1. amorphous 1:4:1 indium-gallium-zinc oxide, O atom (neighbours Ga at 1.82 Å (which has 4 O), Ga at 1.88 Å (5 O), Zn at 2.06 Å (5 O)), defect-free, quenched sample 8: DFT-r2SCAN (remark: not checked against measurements; a learned potential made the glass) initial-state O 1s binding-energy shift (relative to its element's mean in the defect-free film) -0.30 eV
2. sinoite (disilicon dinitride oxide), C–N complex (C_N–N_O), charge +1, spin 1/2, about C1 symmetry, nucleus: Si with 1 O at 1.61 Å, 2 N at 1.72 to 1.73 Å and 1 C at 1.89 Å, 2.93 Å from the atom with the most spin: DFT-HSE06 (remark: the isotropic part lacks core polarization) principal ²⁹Si hyperfine value (smallest in size) -32.1 MHz, principal ²⁹Si hyperfine value (middle in size) -32.9 MHz, principal ²⁹Si hyperfine value (largest in size) -50.2 MHz
3. zinc-blende gallium(III) phosphide, Ru substitutional on Ga, charge -1, spin 1, about C3v symmetry, nucleus: P with 1 Ru at 2.27 Å and 3 Ga at 2.36 to 2.37 Å, 2.27 Å from the atom with the most spin: PBEsol on HSE06 geometries (remark: the ground state is unsure; the isotropic part lacks core polarization; in a test radical the isotropic part was over 25% off the all-electron value) isotropic ³¹P hyperfine coupling a -17.9 MHz, axial ³¹P hyperfine coupling b (A∥ = a + 2b) -1.56 MHz
4. monoclinic hafnia, vacancy–H complex (Vac_Hf–H_i), net spin 1 μB at charge -2 and 0 μB at charge -3: DD-r2SCAN (remark: one charge is never the lowest (negative U); the host also self-traps holes; such values missed their lab check) vertical emission energy if radiative (hole capture at charge -3) 0.72 eV, vertical photoionization energy (hole release from charge -2) 3.80 eV
5. rutile germania, Si–vacancy complex (Si_Ge–Vac_Ge), charge -3, spin 1/2, about C1 symmetry, nucleus: Ge with 6 O at 1.85 to 1.96 Å, 3.66 Å from the atom with the most spin: r2SCAN on HSE06 geometries quadrupole coupling eQVzz/h of ⁷³Ge -23.9 MHz, net spin on the atom (in its Voronoi cell) -0.001 electrons
6. niobium disilicide (NbSi2) (P6_222), O at a vacancy trap on the Si sublattice, O next to 1 Si: DFT-r2SCAN (remark: rough, from a coarse k-mesh) relaxation volume 0.2 Å³
7. silicon dioxide (SiO2), Si knock-on, α-quartz structure, bonded to 4 O, 180-atom cell at 0 K, kicked along [0.27 -1 0.73 -0.64], 49° from pointing at a bonded neighbour, on a line that passes 1.2 Å from the O atom 3.3 Å ahead, one trajectory after a recoil of 35.7 eV: r2SCAN molecular dynamics number of vacant O sites left 0.00, number of vacant Si sites left 0.00, number of atoms left out of place (interstitial, shifted or on another element's site) 3, number of atoms that took a like atom's site 0.00, final distance of the struck atom from its site 1.4 Å
8. Sc in place of one Rh atom 4.0 Å below the Rh(110) surface: BEEF-vdW on rescaled rev-vdW-DF2 geometries (remark: the same calculation in rev-vdW-DF2 missed its lab check on pure metals) substitution energy (Sc taken from solid Sc, Rh returned to solid Rh) -2.32 eV
9. diamond cubic silicon, substitutional Se: DFT-HSE06 (remark: unreliable, as a larger cell changes the relaxation energy greatly) relaxation energy (electron capture at charge +2) 0.08 eV
10. bare W(100) surface, one impact of a neutral 25 eV He atom, incident along the normal, on a line that passes 0.93 Å from W at the top and 1.44 Å from W 1.5 Å below the top, slab at 0 K: r2SCAN+rVV10 on r2SCAN geometries (remark: not checked against measurements; one trajectory, not a mean) lasting energy change (of the relaxed slab holding the He and whatever left it, at rest, over the untouched slab and the free projectile) 6.21 eV
11. NH2/NH-terminated β-Si3N4(0001) with 6.0 NH2 nm⁻² and 6.0 NH nm⁻², surface N atom (bonded to H and Si, and to Si of the adsorbate; donating an H bond to N; level with the adsorbate-free surface's top heavy atom) beside the adsorbed product of the step N-H* + SiH3(NSi2H6) → N-SiH2(NSi2H6)* + H2, coverage 0.67 per nm²: PBEsol ΔSCF on r2SCAN+rVV10 geometries (remark: its lab check passed, but had no case like this; the product may have lower forms) core-level N 1s binding energy (from the vacuum level of the adsorbate-free surface, calibrated to one measured line) 401.52 eV, core-level N 1s binding-energy shift (relative to the substrate's own line) 0.97 eV
12. Ir(CH2CHCH2)(CO)3(ads) → Ir(CH2CHCH2)(CO)2(ads) + CO(ads) on O-covered Ir(211), initial O coverage 7.7 atoms nm⁻², 1.82 nm² cell: RPBE//rev-vdW-DF2 (remark: an adsorbed state may be short-lived; it may split as it lands; the reactant is unbound in this method, so this means little) activation barrier from the adsorbed reactant 0.48 eV